Calculated properties

CsRbIn2As2O in Cm / MACE-MPA-0 (machine-learned potential) / incompressibility: 23 GPa
CaPdAl2Ge in Fmm2 / r2SCAN / incompressibility: 87 GPa
AcLaTl2TeSe3 in Pm / PBEsol / incompressibility: 36 GPa
ordered ZrAuAl0.75Ga0.25 in P-43m / MACE-MPA-0 (machine-learned potential) / incompressibility: 106 GPa
HfNi2Ru4Zn in Amm2 / HSE06 / incompressibility: 213 GPa
AlSnO3 in P-31m / PBEsol / incompressibility: 109 GPa
Zn5CdS5Se in P2 / PET-OMAD-S (machine-learned potential) / incompressibility: 71 GPa
Y3Ga in Cmmm / r2SCAN / incompressibility: 49 GPa
GdLuNi4Al10 in C2/m / SevenNet-l3i5 (machine-learned potential) / incompressibility: 98 GPa
BeAg2SiTeSe3 in P1 / PBEsol / incompressibility: 61 GPa
SrAg5Se4 in Immm / PET-OMat-S (machine-learned potential) / incompressibility: 50 GPa
Mg3PdAl3Sn2 in P-62m / MACE-MPA-0 (machine-learned potential) / incompressibility: 57 GPa